First-principles data

| compound | space group | case | functional | remark | result |
|---|---|---|---|---|---|
| O-deficient t-Hf0.5Zr0.5O2 (P42/nmc) with 6.25% of O sites vacant and uncompensated | - | zero stress, one Hf16Zr16O60 special quasirandom structure (SQS) | r2SCAN+rVV10 | not checked against measurements | shortest edge of the pseudocubic cell 5.051 Å; middle edge of the pseudocubic cell 5.058 Å; longest edge of the pseudocubic cell 5.164 Å |
| LaF3 (0001) | - | reaction La* + F* + HNMe2(g) → La(NMe2)* + HF(g) at a top La atom (originally bonded to 9 F), periodic surface cell, 1.33 nm² in area | r2SCAN+rVV10 | not checked against measurements | reaction energy of the ligand's uptake 1.81 eV |
| (Na, F) co-substituted perovskite SrTiO3 (1 Na on Sr sites and 1 F on O sites per 8 formula units) | - | minimum-energy configuration among those sampled, fully optimized, Cm symmetry, a ≤ b ≤ c in pseudocubic notation | GGA-PBEsol | not checked against measurements; the cell is polar, so this may be a frozen ferroelectric's response; omits the quantum motion that keeps real SrTiO3 non-polar; includes local shifts around the defects | ionic polarization from formal charges 14.4 μC/cm² |
| polar orthorhombic (Pca21) ZrO2 with La on 6.25% of the cation sites and Mo on 3.12% of the cation sites | - | stress-free, one quasi-random Zr29La2MoO64 cell, single domain, axis 1 the long one and 3 along the polarization as counted from fluorite | r2SCAN+rVV10 | not checked against measurements | piezoelectric constant d33 -3.8 pm/V; piezoelectric constant d31 -7.4 pm/V; piezoelectric constant d32 -3.0 pm/V; piezoelectric constant d15 -4.4 pm/V; piezoelectric constant d24 8.7 pm/V; piezoelectric constant d33,f of a clamped film (along c) -6.63 pm/V |
| single gas-phase pair of neutral He and Ba atoms | - | lowest-energy electronic state found | scalar-relativistic r2SCAN | - | energy of the next electron configuration found above the lowest (3.75 Å apart) 0.46 eV; energy of the next electron configuration found above the lowest (4 Å apart) 0.46 eV |
| aqueous half-reaction [Cu(C6H5O7)(H2O)3]⁻ + e⁻ ⇌ [Cu(C6H5O7)(H2O)]²⁻ + 2 H2O | - | ligand, in any protonation state: citrate | r2SCAN-D4/SMD//B3LYP-D4 with 12 explicit outer waters | the method's mean absolute error on like measurements is 0.30 V | standard reduction potential vs SHE -0.51 V |
| a single Ta adatom at a B step (with a triangular microfacet) of Cu(111) | - | - | transition-state theory on PBEsol with r2SCAN+rVV10's prefactor | the same calculation in r2SCAN+rVV10 missed its lab check on barriers; the adatom is metastable, as it's lower once it enters or rearranges the surface; functionals disagree on its spin | rate per path of hopping along the step's foot (25 °C) 1.6e+06 s⁻¹; rate per path of hopping along the step's foot (100 °C) 2.7e+07 s⁻¹; rate per path of hopping along the step's foot (250 °C) 6.6e+08 s⁻¹; rate per path of hopping along the step's foot (400 °C) 3.9e+09 s⁻¹ |
| bond scission of adsorbed Ir(CH2CHCHCH2) that gives Ir(CH2CHCCH2)* and H* on iridium (111) | - | - | rev-vdW-DF2 | this method missed its lab check | activation barrier from the adsorbed reactant 0.85 eV |
| oxygen vacancy in 5:1:6 amorphous In-Ga-Zn oxide (In:Ga:Zn cation ratio) | - | averaged over 3 sites with 1 In and 3 Zn around the O site | HSE | a learned potential made the glass; not checked against measurements; the RPA puts such levels lower in energy; leaves out sites that trap nothing; some of its traps are shallow in r2SCAN, and may ionise in a larger cell | transition level below conduction band (+2/0) -0.03 eV; transition level below conduction band (+2/0, after any downhill hop at each charge) -0.26 eV; transition level below conduction band (+2/0, with both charges kept at one site) -0.03 eV |
| AlEt3 adsorbed on bare amorphous InGaZnO4 | - | coverage 0.86 per nm², reacted: split into AlC4H10 (on O) and C2H5 (on Ga), 1 Al-C bond opened | r2SCAN+rVV10 | not checked against measurements; one small patch, and a learned potential made the glass; counts from the monomer, though the vapour can be largely dimers; other products may be lower | reactive adsorption energy from the gas (negative if exothermic) -4.35 eV |
| gaseous AlH2F | - | name: fluorodihydridoaluminium | ωB97X-D3(BJ) | - | harmonic wavenumber (mode 1 of 6 in ascending order) 552 cm-1; harmonic wavenumber (mode 2 of 6 in ascending order) 635 cm-1; harmonic wavenumber (mode 3 of 6 in ascending order) 775 cm-1; harmonic wavenumber (mode 4 of 6 in ascending order) 845 cm-1; harmonic wavenumber (mode 5 of 6 in ascending order) 1991 cm-1; harmonic wavenumber (mode 6 of 6 in ascending order) 1999 cm-1 |
| adlayer of iPr-dad on Si-terminated CoSi2(111) | - | 1.49 nm² cell, iPr-dad: 1,4-diisopropyl-1,4-diazabutadiene | rev-vdW-DF2 | not checked against measurements; a forced packing, past saturation | mean adsorption energy per adsorbate (negative if bound) (2.7 per nm²) -1.01 eV; mean adsorption energy per adsorbate (negative if bound) (3.4 per nm²) 1.21 eV |
| Hf1 O4 Zr1 | No. 7 | hydrogen–oxygen complex (H_i–O_i), polar orthorhombic phase, Hf and Zr in alternate (001) planes, charge 0, spin 1/2, about C1 symmetry, nucleus: O with 1 H at 0.99 Å, 1 Hf at 2.14 Å and 2 Zr at 2.22 to 2.39 Å, part of the defect, 2.3 Å from the atom with the most spin | HSE | this charge is never the stable one | isotropic ¹⁷O hyperfine coupling a -10.3 MHz; axial ¹⁷O hyperfine coupling b (A∥ = a + 2b) -2.99 MHz; quadrupole coupling eQVzz/h of ¹⁷O -4.52 MHz; field-gradient asymmetry η 0.26; net spin on the atom (in its Voronoi cell) 0.015 electrons; net s spin on the atom (in its PAW sphere) 0.001 electrons |
| otherwise H-covered Si(001)-2×1 | - | reaction Si2H5* + H* → SiH2* + SiH4(g) (elimination from an adsorbed fragment; the group's SiH3 leaves with the other site's H, and its Si atom bonds to that site) at the two atoms of one dimer (Si-Si2H5 and Si-H), 2.36 nm² cell | HSE06-D3(BJ)//r2SCAN+rVV10 | not checked against measurements | reaction energy (to the separated products) 1.49 eV; reaction energy (to the adsorbed products, before desorption) 1.14 eV; desorption energy of the gaseous product 0.34 eV |
| non-crystalline In-Zn oxide of metal composition In:Zn = 1:3 | - | O atom (bonded to 1 In and 3 Zn; 2.58 Å from the defect) at interstitial H (charge -1; as H on metal; nearest metals Zn at 1.8 Å, Zn at 1.9 Å, In at 2.1 Å, Zn at 2.9 Å and Zn at 3.0 Å) | r²SCAN | such values missed their lab check; a learned potential made the glass; usually not the lowest form at this charge | quadrupole coupling C_Q of ¹⁷O 3.13 MHz; field-gradient asymmetry η 0.33 |
| gas-phase reaction Si(CH3)3(OCH3) + cyclo[OSiH2OSiH2OSiH2OSiH2] → Si(CH3)3(OSiH2OSiH2OSiH2OSiH2OCH3) | - | second reactant: a molecular model of a siloxane ring of four Si; surface modeled: silica | ωB97M-V//ωB97X-D3(BJ) | - | Eckart tunneling factor at the highest transition state (100 °C) 1; Eckart tunneling factor at the highest transition state (200 °C) 1; Eckart tunneling factor at the highest transition state (300 °C) 1; Eckart tunneling factor at the highest transition state (400 °C) 1 |
| wurtzite ZnO with Ti on 2.08% of the cation sites and compensating vacancies on 2.08% of the cation sites | - | stress-free, one quasi-random Zn46TiO48 cell | r2SCAN+rVV10 | not checked against measurements | longitudinal sound speed along c at open circuit 6.30 km/s |
| initially bare Si0.5Ge0.5(100), with buckled dimers (p(2×2)), after adsorbing 1.6 HF per nm² | - | periodic surface cell, 1.23 nm² in area | r2SCAN+rVV10 | one random arrangement of the alloy; this method missed its lab check on level shifts | shift of the vacuum level from the unmodified surface (against the potential deep in the slab) 0.34 eV |
| an isolated pair of neutral Rh and Pb atoms | - | lowest electronic state found, relative to the separate atoms | scalar-relativistic ωB97M-V | not checked against measurements | interaction energy (0.9 Å apart) 485.3 eV; interaction energy (1 Å apart) 308.2 eV |
| amorphous In-Ga-Zn oxide (In:Ga:Zn = 4:2:3) | - | Zn atom (bonded to 4 O; to 5 O without the defect; 2.47 Å from the defect) at interstitial H (charge -1; as H on metal; nearest metals In at 1.8 Å, In at 2.1 Å, Zn at 2.5 Å, Ga at 2.5 Å and Zn at 3.2 Å) | r²SCAN | such values missed their lab check; a learned potential made the glass; usually not the lowest form at this charge | quadrupole coupling C_Q of ⁶⁷Zn -15.6 MHz; field-gradient asymmetry η 0.17 |
| OH-terminated α-cristobalite SiO2(101) bearing 4.9 single Si–OH groups per square nanometer | - | C atom (in a molecule with no bond to the surface; bonded to H, 2 C and Hf; one of 5 alike) of intact adsorbed HfCp(NMe2)3, surface coverage 0.61 nm⁻² | r2SCAN ΔSCF on r2SCAN+rVV10 geometries | its lab check passed, but had no case like this | core-level C 1s binding energy (from the vacuum level of the adsorbate-free surface, calibrated to one measured line) 290.30 eV |
| loss of one I atom from adsorbed SiI3N(CH3)2 to the surface, forming SiI2N(CH3)2* and I*, on Si-terminated TiSi2 (C54) (111) | - | - | RPBE//rev-vdW-DF2 | the reactant is unbound in this method, so this means little | activation barrier from the adsorbed reactant 0.44 eV |
| amorphous 1:4:1 indium-gallium-zinc oxide | - | Zn atom (with a share of the trapped electrons; neighbours O at 1.99, 2.05, 2.15 and 2.20 Å; nearest metal Ga at 2.40 Å; 3.17 Å from the defect) at an O vacancy holding one H (charge -1; as H on metal; the missing O was bonded to 3 Ga; nearest metals Ga at 1.8 Å, Ga at 2.2 Å, Ga at 2.4 Å, Ga at 2.8 Å and Zn at 3.2 Å) | r²SCAN | not checked against measurements; a learned potential made the glass; it may ionize in a larger cell; metals trap two of the electrons, and in HSE06 such forms are almost never as stable as charge +1; without the cell's charged background, about 0.2 eV higher per unit of positive charge; with the core hole its sign may differ | initial-state Zn 1s binding-energy shift (relative to its element's mean in the defect-free film) 0.02 eV; initial-state Zn 1s binding-energy shift (relative to the same atom without the defect) -0.20 eV |
| 4H-SiC(0001), with one H on each top Si atom, after adsorbing 3.1 HF per nm² | - | 0.98 nm² cell | r2SCAN+rVV10 | a rebuilt layer, which a real surface needn't reach; on the hexagonally stacked one of this polytype's two terraces; this method missed its lab check on level shifts | highest occupied level of the slab's upper half (relative to vacuum) -6.19 eV; lowest unoccupied level of the slab's upper half (relative to vacuum) -3.48 eV |